Computed values

| Formula | System | Theory | Remark | Vertical charge transition level above the VBM of amorphous InGaZnO₄ (charge +1 → +2) [eV] | Lattice relaxation energy following the vertical +1 → +2 transition [eV] | Mass-weighted displacement ΔQ between charge states +2 and +1 [amu^½ Å] |
|---|---|---|---|---|---|---|
| O vacancy near the amorphous SiO₂/amorphous InGaZnO₄ interface (model 2) | 3.0 Å into the amorphous SiO2 from interface 2, at a site bonded to 2 Si | HSE06 | one site in one model; one charge is only metastable; this method missed its lab check; includes rebonding | 0.23 | 3.43 | 9.2 |